Simulation summary

compound  space group  method  remark  near-Fermi-level density of states (DOS, window half-width ≈ 0.2 eV) [states/eV per atom]
MoW  P4/mmm  DFT-PBE  doubtful  0.905